Simulation summary

HISS run on (100)-oriented BaPdO3 surface (C2/m), d_slab = 4.9 Å finished: electron affinity = 1.58 eV
r2SCAN run on CsTl2NbTe4 (I-42m) finished: computed band gap = 1.81 eV
HISS+SOC run on (110)-oriented LaRhGe surface (I4_1md), d_slab = 7.6 Å finished: work function = 3.49 eV
HSE06 run on CrAu3 (I4/mmm), neutral vacancy on the Cr sublattice, calculated in a cell of 32 atoms finished: density of states within about 0.4 eV of the Fermi level = 0.214 states/eV per atom, spin polarisation near the Fermi level = -6.61 %, net spin moment of the cell = 4.558 μB, largest spin moment on one atom = 4.106 μB
HSE06 run on KBr3 (R-3m), neutral Br vacancy (2-fold site), 32-atom cell, Br-rich (remark: doubtful: it includes the strain energy of another functional's geometry) finished: formation energy = 1.59 eV
optB88-vdW run on (100)-oriented Mg4PtCu surface (I422), d_slab = 9.6 Å (remark: doubtful: it includes the strain energy of another functional's geometry) finished: surface energy = 1.17 J/m2
PBEsol run on (110)-oriented Ni3In4 surface (C2/m), d_slab = 7.8 Å finished: work function = 4.22 eV
HISS+SOC run on CsLiCu2Br4 (I222), (100) surface, 9.8 Å film finished: electron affinity = 2.49 eV
HSE06 run on TaMo, (001) film, ~11 Å thick ({110} of the parent cubic lattice), outermost Ta replaced by W finished: density of states within about 0.2 eV of the Fermi level = 0.426 states/eV per atom
HSE06 run on InPS2Se2 (P1) finished: lattice constant a = 5.942 Å, lattice constant b = 5.945 Å, lattice constant c = 6.175 Å
AM05 run on SnSTe (R3m), Pb atom occupying a Sn lattice site (3-fold site), 1/8 substitution finished: density of states within about 0.4 eV of the Fermi level = 0.328 states/eV per atom
LDA run on Mg2SnZnO4 (Pm), Ga atom occupying a Sn lattice site, 1/4 substitution (remark: doubtful: it includes the strain energy of another functional's geometry) finished: substitution energy = -0.32 eV
TM run on Mg6ZnIn2 (P-62m), neutral vacancy on the In sublattice, calculated in a cell of 27 atoms finished: density of states within about 0.4 eV of the Fermi level = 0.389 states/eV per atom
r2SCAN run on (001)-oriented SrGeN2 surface (P2_1/c), d_slab = 7.9 Å finished: surface energy = 1.28 J/m2
r2SCAN run on PdNi3GeSi (P3m1) finished: lattice constant a = 3.959 Å, lattice constant c = 5.298 Å, density = 8.848 g/cm³, mean distance to the nearest neighbour = 2.384 Å, shortest distance between two atoms = 2.286 Å
PBEsol run on Ga3AlSb4 (I222), Cd atom occupying a Ga lattice site (site 2 of 2), 1/9 substitution finished: density of states within about 0.4 eV of the Fermi level = 0.389 states/eV per atom
PBEsol run on AuSnAs (C2) finished: bulk modulus = 53 GPa
PBEsol run on (001)-oriented Ni4Cu4Zn surface (I4/mmm), d_slab = 3.6 Å finished: density of states within about 0.2 eV of the Fermi level = 1.495 states/eV per atom
r2SCAN run on Fe5Co3Pd2 (C2/m) finished: formation energy = -0.10 eV/atom
BEEF-vdW run on In4AlN2As3 (R3m), (11-20) surface, 7.8 Å film (remark: doubtful: it includes the strain energy of another functional's geometry) finished: surface energy = 0.37 J/m2
LDA run on SnAsTe3 (R3m), sheet, 3 layers finished: computed band gap = 0.00 eV
HSE06 run on TiMoC (R3m), Ta substituting for Mo (site 2 of 2), 1 in 8 finished: substitution energy = -0.44 eV
HSE06 run on BaCoTe2O8 (C2/m) finished: shortest distance between two atoms = 1.801 Å
r2SCAN run on C15 NbCo2 (Fd-3m), W atom occupying a Nb lattice site, 1/8 substitution finished: lattice constant a = 6.657 Å, mean distance from the doped site to its 16 nearest neighbours = 2.768 Å, change in volume per atom = -0.574 %